{"compound": "gaseous ZrO⁺", "system": "doublet, cation of: zirconium monoxide", "method": "ωB97X-D3(BJ)", "Hirshfeld charge on the Zr atom [e]": 1.36, "Hirshfeld charge on the O atom [e]": -0.36, "Hirshfeld spin population on the Zr atom": 1.03, "Hirshfeld spin population on the O atom": -0.03}
{"compound": "gaseous ZrCp2Cl2", "system": "name: dichlorobis(cyclopentadienyl)zirconium", "method": "ωB97X-D3(BJ)", "Hirshfeld charge on the Zr atom [e]": 0.47, "Hirshfeld charge on each cyclopentadienyl ligand [e]": 0.03, "Hirshfeld charge on each Cl atom [e]": -0.27}
{"compound": "gaseous ZrF2Cl", "system": "name: chlorodifluorozirconium", "method": "ωB97X-D3(BJ)", "Hirshfeld charge on the Zr atom [e]": 0.77, "Hirshfeld charge on each F atom [e]": -0.28, "Hirshfeld charge on the Cl atom [e]": -0.22, "Hirshfeld spin population on the Zr atom": 0.97, "Hirshfeld spin population on each F atom": 0.01, "Hirshfeld spin population on the Cl atom": 0.01}
{"compound": "gaseous ZrOCl⁻", "system": "singlet, anion of: chlorooxozirconium", "method": "ωB97X-D3(BJ)", "Hirshfeld charge on the Zr atom [e]": -0.09, "Hirshfeld charge on the O atom [e]": -0.55, "Hirshfeld charge on the Cl atom [e]": -0.37}
{"compound": "gaseous ZrMe4⁻", "system": "doublet, anion of: tetramethylzirconium", "method": "ωB97X-D3(BJ)", "Hirshfeld charge on the Zr atom [e]": 0.47, "Hirshfeld charge on each methyl ligand [e]": -0.37, "Hirshfeld spin population on the Zr atom": 0.82, "Hirshfeld spin population on each methyl ligand": 0.04}
{"compound": "gaseous ZrCl(NH2)2", "system": "name: diamidochlorozirconium", "method": "ωB97X-D3(BJ)", "Hirshfeld charge on the Zr atom [e]": 0.58, "Hirshfeld charge on the Cl atom [e]": -0.26, "Hirshfeld charge on each amido ligand [e]": -0.16, "Hirshfeld spin population on the Zr atom": 0.96, "Hirshfeld spin population on the Cl atom": 0.02, "Hirshfeld spin population on each amido ligand": 0.01}
{"compound": "gaseous ZrHF", "system": "name: fluorohydridozirconium", "method": "ωB97X-D3(BJ)", "Hirshfeld charge on the Zr atom [e]": 0.49, "Hirshfeld charge on the H atom [e]": -0.21, "Hirshfeld charge on the F atom [e]": -0.28, "Hirshfeld spin population on the Zr atom": 1.96, "Hirshfeld spin population on the H atom": 0.02, "Hirshfeld spin population on the F atom": 0.02}
{"compound": "gaseous ZrHF⁺", "system": "doublet, cation of: fluorohydridozirconium", "method": "ωB97X-D3(BJ)", "Hirshfeld charge on the Zr atom [e]": 1.31, "Hirshfeld charge on the H atom [e]": -0.13, "Hirshfeld charge on the F atom [e]": -0.18, "Hirshfeld spin population on the Zr atom": 0.99, "Hirshfeld spin population on the H atom": 0.01, "Hirshfeld spin population on the F atom": 0.00}
{"compound": "gaseous ZrOBr2⁻", "system": "doublet, anion of: dibromooxozirconium", "method": "ωB97X-D3(BJ)", "Hirshfeld charge on the Zr atom [e]": 0.29, "Hirshfeld charge on the O atom [e]": -0.55, "Hirshfeld charge on each Br atom [e]": -0.37, "Hirshfeld spin population on the Zr atom": 0.95, "Hirshfeld spin population on the O atom": 0.00, "Hirshfeld spin population on each Br atom": 0.03}
{"compound": "gaseous ZrCl4(NH3)", "system": "name: amminetetrachlorozirconium", "method": "ωB97X-D3(BJ)", "Hirshfeld charge on the Zr atom [e]": 0.56, "Hirshfeld charge on each Cl atom [e]": -0.20, "Hirshfeld charge on the ammine ligand [e]": 0.25}
{"compound": "gaseous Zr(NMe2)(OH)2⁺", "system": "singlet, cation of: (dimethylamido)dihydroxozirconium", "method": "ωB97X-D3(BJ)", "Hirshfeld charge on the Zr atom [e]": 1.16, "Hirshfeld charge on the dimethylamido ligand [e]": 0.10, "Hirshfeld charge on each hydroxo ligand [e]": -0.13}
{"compound": "gaseous ZrS2", "system": "name: zirconium disulfide", "method": "ωB97X-D3(BJ)", "Hirshfeld charge on the Zr atom [e]": 0.80, "Hirshfeld charge on each S atom [e]": -0.40}
{"compound": "gaseous Zr(SiH3)Cl3", "system": "name: trichloro(silyl)zirconium", "method": "ωB97X-D3(BJ)", "Hirshfeld charge on the Zr atom [e]": 0.56, "Hirshfeld charge on the silyl ligand [e]": -0.10, "Hirshfeld charge on each Cl atom [e]": -0.16}
{"compound": "gaseous ZrCl2(NMe2)⁺", "system": "singlet, cation of: dichloro(dimethylamido)zirconium", "method": "ωB97X-D3(BJ)", "Hirshfeld charge on the Zr atom [e]": 1.02, "Hirshfeld charge on each Cl atom [e]": -0.09, "Hirshfeld charge on the dimethylamido ligand [e]": 0.15}
{"compound": "gaseous ZrCl(NMe2)2⁺", "system": "singlet, cation of: chlorobis(dimethylamido)zirconium", "method": "ωB97X-D3(BJ)", "Hirshfeld charge on the Zr atom [e]": 0.97, "Hirshfeld charge on the Cl atom [e]": -0.16, "Hirshfeld charge on each dimethylamido ligand [e]": 0.09}
{"compound": "gaseous Zr(CH2tBu)Cl3", "system": "name: trichloro(neopentyl)zirconium", "method": "ωB97X-D3(BJ)", "Hirshfeld charge on the Zr atom [e]": 0.62, "Hirshfeld charge on the neopentyl ligand [e]": -0.07, "Hirshfeld charge on each Cl atom [e]": -0.18}